Simulation summary

DFT-HSE06 run on cubic Cu2Al (space group Fm-3m) finished: DOS near EF (about ±0.2 eV) = 0.342 states/eV per atom, Fermi-surface average of vF = 12.87 10⁵ m/s
HISS run on orthorhombic KLiCu2Br4 (space group I222), -1% [010] uniaxial strain (remark: without LO-TO splitting) finished: maximum zone-center phonon frequency (no LO-TO splitting) = 310 1/cm
B3PW91 run on rhombohedral CdAlAsSe (space group R3m) finished: calculated Eg^dir = 2.267 eV
RPA@r²SCAN run on wurtzite HgS (space group P63mc) finished: E_form = -0.23 eV per atom [lab value: HgS (α (cinnabar), P3121): formation enthalpy = -58.2 kJ/mol (298 K)]
DFT-r2SCAN run on monoclinic Ni5Pt3Al2 (space group Pm) finished: atomic volume = 12.5 Å^3/atom
DFT-HSE06 run on tetragonal LaY2In3 (space group P4/mmm) finished: E_form = -0.62 eV per atom
DFT-r2SCAN run on tetragonal CdHgS2 (space group I-42d) (remark: doubtful: two programs disagree under PBEsol) finished: κl,avg (300 K) = 1.101 W m-1 K-1, lattice thermal conductivity κ⊥ (normal to c) at 300 K = 1.061 W m-1 K-1, isotopically pure lattice thermal conductivity κ_pure at 300 K, averaged over x, y and z = 1.107 W m-1 K-1
PET-OMAD-S (machine-learned potential) run on BiInTe2 (space group R-3m) finished: Voigt–Reuss–Hill shear modulus = 17.44 GPa, isotropic Young's modulus in the Voigt–Reuss–Hill (VRH) scheme = 45.18 GPa, stiffness matrix element C11 = 62.75 GPa, stiffness matrix element C12 = 20.10 GPa, stiffness matrix element C13 = 31.32 GPa, stiffness matrix element C33 = 41.84 GPa
DFT-HSE06 run on CuAl3P2Se2 (space group P-4m2), +2% biaxial strain in the (001) plane, other dimensions held finished: calculated VBM–CBM gap = 1.97 eV
BEEF-vdW run on orthorhombic Cr5Pb (space group Cmmm), at the lattice parameters of V5Pb (remark: doubtful) finished: DOS near EF (about ±0.2 eV) = 0.835 states/eV per atom, spin polarisation of the electronic states near the Fermi level = -21.79 %, largest local magnetic moment (spin contribution) = 2.530 μ_B
DFT-PBEsol run on monoclinic In4Al2NSb3As2 (space group Pm) finished: Voigt–Reuss–Hill shear modulus = 25.15 GPa, isotropic Young's modulus in the Voigt–Reuss–Hill (VRH) scheme = 65.72 GPa, maximum zone-centre phonon frequency ω_max of the modelled cell = 487.4 1/cm, ΔE_mix vs. Pm In4Al2NSb5 and Pm In4Al2NAs5 = -2.400 meV per atom, Poisson's ratio from the Hill-averaged bulk and shear moduli = 0.307, polycrystalline longitudinal sound velocity = 4.079 km/s
DFT-PBEsol run on cubic Y2AgSi (space group Fm-3m), at the lattice parameters of La2AgSi finished: DOS near EF (about ±0.2 eV) = 0.917 states/eV per atom, Fermi-surface average of vF = 2.784 10⁵ m/s
HISS run on orthorhombic Cu2ZnSiSe2Te2 (space group Fmm2), [001] axis strained by +2%, remaining dimensions unchanged finished: calculated VBM–CBM gap = 1.36 eV
MS2 run on Rb4Se3S (space group P3m1) finished: E_form = -1.03 eV per atom
DFT-HSE06 run on BaInAlGe2 (space group P3m1) (remark: without LO-TO splitting) finished: maximum zone-center phonon frequency (no LO-TO splitting) = 259 1/cm
DFT-PBEsol run on orthorhombic In4P3Bi (space group Amm2) (remark: without LO-TO splitting) finished: maximum zone-center phonon frequency (no LO-TO splitting) = 300 1/cm
MACE-MPA-0 (machine-learned potential) run on trigonal Ru7Rh2 (space group P-31m) (remark: without LO-TO splitting) finished: maximum zone-center phonon frequency (no LO-TO splitting) = 195 1/cm
DFT-PBEsol run on tetragonal LuScNb2O8 (space group I-4m2), at the lattice parameters of LuScV2O8 (remark: without LO-TO splitting) finished: maximum zone-center phonon frequency (no LO-TO splitting) = 1009 1/cm
DFT-HSE06 run on tetragonal Hf2CB (space group I41/amd) (remark: doubtful: it includes the strain energy of another functional's geometry) finished: E_form = -0.73 eV per atom
DFT-PBEsol run on rhombohedral Cd2Zn3Se3Te2 (space group R3m) finished: bulk modulus B0 = 52 GPa
LDA (VWN) run on PtNi2Si2 (space group P4/mbm) finished: DOS near EF (about ±0.2 eV) = 0.165 states/eV per atom
DFT-r2SCAN run on hexagonal AlZr6Sn (space group P-6m2) finished: phonon resistivity ρph perpendicular to c at T = 300 K = 119.3 micro-ohm cm, c-axis resistivity due to electron-phonon scattering at 300 K = 38.97 micro-ohm cm, electron-phonon interaction constant lambda = 0.449, mean free path of electrons at 300 K = 3.772 nm
DFT-r2SCAN run on CsK3Zn2Se4 (space group Cm) finished: minimum optical phonon frequency ω_min at the Γ point (imaginary modes negative) = 56.75 1/cm, mean electronic dielectric constant ε∞ = 3.993, static refractive index n(0) averaged over directions = 1.998
DFT-PBEsol run on hexagonal TiAg (space group P-6m2), m/n superlattice, m = 3, n = 3 finished: phonon resistivity ρph perpendicular to c at T = 300 K = 41.52 micro-ohm cm, c-axis resistivity due to electron-phonon scattering at 300 K = 113.4 micro-ohm cm, electron-phonon interaction constant lambda = 0.480, mean free path of electrons at 300 K = 3.971 nm